Simulation summary

1. W2MoReS8 (Imm2), under uniaxial strain of -2.4% in the [100] direction: GFN1-xTB (tight binding) (remark: doubtful: it relaxed to a cell whose proportions differ from the given one's by over 8%) density of states N(E) averaged over approximately E_F ± 0.4 eV 0.229 states/eV per atom, strain energy 4.282 meV per atom, uniaxial stress (+ tensile, − compressive) -2.967 GPa